Calculated properties

According to PBEsol, ordered Mg0.875Zn0.125S (Cmmm) has a static εr of 19.